MACE-MPA-0 (machine-learned potential) run on anhydrite (CaSO4) [Cmcm] finished: formation enthalpy = -2.38 eV atom⁻¹ [expt.: formation enthalpy -1434.1 kJ/mol, or -2.4772 eV/atom (orthorhombic, 298 K)]